Formula  Case  Functional  Remark  Result
gaseous Hf(NH2)(NMe2)  name: amido(dimethylamido)hafnium  ωB97M-V//ωB97X-D3(BJ)  -  Hf 6s AO contribution to the ionized MO (vertical ionization) 61 %; Hf 5d AO contribution to the ionized MO (vertical ionization) 31 %; fraction of the vertically ionized orbital outside the occupied free-atom shells 5 %; RMS radius of the vertically ionized orbital 1.9 angstrom
gaseous HfCp(OMe)  name: (cyclopentadienyl)(methoxo)hafnium  ωB97M-V//ωB97X-D3(BJ)  spin-contaminated  Hf 6s AO contribution to the ionized MO (vertical ionization) 54 %; Hf 5d AO contribution to the ionized MO (vertical ionization) 41 %; RMS radius of the vertically ionized orbital 1.9 angstrom